Computed values

Formula  Symmetry  Case  Functional  Remark  Result
Ca2 Cu1 Ru1 Zn6  C2/m  -  HSE  -  density of electronic states g(E) within roughly 0.4 eV on either side of the Fermi level 0.338 states/eV per atom
Fe1 In1 Mn2 N1  P4/mmm  -  r2SCAN+rVV10  -  density of electronic states g(E) within roughly 0.4 eV on either side of the Fermi level 0.593 states/eV per atom; spin polarization near the Fermi level -43.22 %; largest local magnetic moment (spin contribution) 3.269 μ_B
Ti3Ir2Sn3  P-62m  W substituting for Ti, 1 in 9  r²SCAN  doubtful: the average over energy may be far from the value at the Fermi level itself, and can even change the other way  density of electronic states g(E) within roughly 0.4 eV on either side of the Fermi level 0.651 states/eV per atom
Sc2 Sn1 Zn2  P4/mbm  neutral Sn vacancy defect, 30-atom supercell  HSE  -  density of electronic states g(E) within roughly 0.4 eV on either side of the Fermi level 0.406 states/eV per atom
Au1 Cu2 Hf3 Zn3  P31m  neutral Hf on the Cu site, 27-atom supercell  HSE12s  -  density of electronic states g(E) within roughly 0.4 eV on either side of the Fermi level 0.547 states/eV per atom
2H-NbS₂  -  -  HSEsol  -  density of electronic states g(E) within roughly 0.4 eV on either side of the Fermi level 0.612 states/eV per atom
As3 Ga3 In1 Sb1  R3m  Cd dopant on a Ga site (site 1 of 3), 1 of 12 replaced  DFT-LDA  -  density of electronic states g(E) within roughly 0.4 eV on either side of the Fermi level 0.096 states/eV per atom
Nb2 Pt1 S8 Sn1  -  nanosheet  mBEEF  -  density of electronic states g(E) within roughly 0.4 eV on either side of the Fermi level 0.307 states/eV per atom
Fe1 Ga1 V2  Ama2  neutral vanadium on the Ga site, 32-atom supercell  r²SCAN  -  density of electronic states g(E) within roughly 0.4 eV on either side of the Fermi level 0.733 states/eV per atom
L12 FePt₃  -  Hf dopant on a Pt site, 1 of 24 replaced  r²SCAN  not the ground state  density of electronic states g(E) within roughly 0.4 eV on either side of the Fermi level 0.716 states/eV per atom; spin polarization near the Fermi level -35.50 %; largest local magnetic moment (spin contribution) 3.579 μ_B
Ag18 Ca9 Cd2 Ga16  C2/m  dopants on mutually distant sites  HSE  -  density of electronic states g(E) within roughly 0.4 eV on either side of the Fermi level 0.414 states/eV per atom
Ag5 Sc6 Sn1  Immm  -  GGA-PBEsol  -  density of electronic states g(E) within roughly 0.4 eV on either side of the Fermi level 1.001 states/eV per atom; VRH shear modulus G 31.56 GPa; E_VRH 84.74 GPa; Poisson's ratio (Hill) 0.342; longitudinal sound speed in the polycrystalline material 4.505 km s⁻¹; transverse elastic wave velocity in the polycrystal 2.205 km s⁻¹
In2 Ni1 Te4  I-4  -  HSE  -  density of electronic states g(E) within roughly 0.4 eV on either side of the Fermi level 0.567 states/eV per atom
Al1 Cu4 Hf1  F-43m  -  GGA-PBEsol  -  density of electronic states g(E) within roughly 0.4 eV on either side of the Fermi level 0.439 states/eV per atom
Al2 C3 V5  R-3m  -  rev-vdW-DF2  -  density of electronic states g(E) within roughly 0.4 eV on either side of the Fermi level 0.519 states/eV per atom
As1 S2 Sc4  P2₁/m  -  HSE  -  density of electronic states g(E) within roughly 0.4 eV on either side of the Fermi level 0.421 states/eV per atom
C1 N2 Nb2 V1  P3m1  neutral vanadium vacancy defect (next to 3 C and 3 N), 48-atom supercell  r2SCAN+rVV10  -  density of electronic states g(E) within roughly 0.4 eV on either side of the Fermi level 0.386 states/eV per atom
HfZrCN  P3m1  Ta substituting for Hf (next to 6 C), 1 in 8  r²SCAN  -  density of electronic states g(E) within roughly 0.4 eV on either side of the Fermi level 0.253 states/eV per atom
Ba3ScIr2O9  P-3m1  -  r²SCAN  -  density of electronic states g(E) within roughly 0.4 eV on either side of the Fermi level 0.312 states/eV per atom; spin polarization near the Fermi level -76.38 %; largest local magnetic moment (spin contribution) 0.874 μ_B
Ge7 Ti10  P-31m  -  vdW-DF3-opt2  -  density of electronic states g(E) within roughly 0.4 eV on either side of the Fermi level 0.757 states/eV per atom
Ca3Ni7Si2  C2/m  La substituting for Ca (16-fold site), 1 in 9  BEEF-vdW  -  density of electronic states g(E) within roughly 0.4 eV on either side of the Fermi level 0.550 states/eV per atom
Ag1 Ga9 Y2  P4/mmm  neutral Ag on the Y site, 24-atom supercell  GGA-PBEsol  -  density of electronic states g(E) within roughly 0.4 eV on either side of the Fermi level 0.367 states/eV per atom
Mo4 Re1 S9 Te1  Cm  -  HSE06+D3(BJ)  -  density of electronic states g(E) within roughly 0.4 eV on either side of the Fermi level 0.239 states/eV per atom; spin polarization near the Fermi level 14.67 %; largest local magnetic moment (spin contribution) 0.523 μ_B
N2 O1 Zr8  C2/m  neutral Zr vacancy defect (3-fold site), 33-atom supercell  HSE  -  density of electronic states g(E) within roughly 0.4 eV on either side of the Fermi level 0.503 states/eV per atom